Calculated properties

crystal, space group, case, method, formation energy [eV/atom], expt.
MoRe₂As₇, Fmm2, -, r²SCAN+rVV10, -0.22, -
delafossite copper gallium oxide, R-3m, -, DFT-r2SCAN, -1.51, -
Y₃Be₂B₄, P-3m1, -, r²SCAN+rVV10, -0.35, -
BaLa₁₆As₁₅, Fm-3m, NSP calculation, r²SCAN+rVV10, -1.42, -
BeGa₂SiN₄, Pc, -, DFT-r2SCAN, -1.01, -
AgAu₃Sc₄O₈, P6₃/mmc, -, DFT-HSE06, -2.35, -
NiRh₃Si₄, R3, -, DFT-r2SCAN, -0.70, -
GdWO₄Cl, C2/m, -, DFT-r2SCAN, -2.81, -
lithium antimonate (LiSbO₃), R-3, -, DFT-r2SCAN, -1.82, -
lithium tantalate (LiTaO₃), Pnma, -, DFT-HSE06, -2.69, "LiTaO3 (hexagonal, R3c): formation enthalpy -1419.2 kJ/mol, or -2.9418 eV/atom (298 K)"
ordered Hg₁₇.₅Cd₀.₅O₁₉, P1, -, DFT-HSE06, -0.26, -
norbergite-type Al₃BO₆, -, -, DFT-r2SCAN, -3.14, -
Ta₂Ga₃As, Amm2, -, DFT-r2SCAN, -0.26, -
LiTiO2F, C2/m, -, r²SCAN+rVV10, -3.25, -
BiTa₂S₄, R32, -, r²SCAN+rVV10, -1.03, -
PtCuBe₄, F-43m, -, MS2, -0.42, -
Ti₇Ir₂C₆, R-3m, -, DFT-r2SCAN, -0.86, -
NaLa₂Lu₃, P-6m2, -, DFT-r2SCAN, 0.05, -
Ba₂Ac₃O₂N₃, I4/mmm, NSP calculation, r²SCAN+rVV10, -1.94, -
Cu₂VBr₅, I4/m, -, DFT-r2SCAN, -0.71, -
Sc₂GeS₄, Ima2, -, DFT-r2SCAN, -1.57, -
SrTh₃N₄, R-3m, -, DFT-r2SCAN, -1.62, -
Cs₄Mo₄(TeO₄)(SO₄)₇, P3, -, r²SCAN+U, -1.80, -
MoB4, P63/mmc, -, DFT-r2SCAN, -0.26, -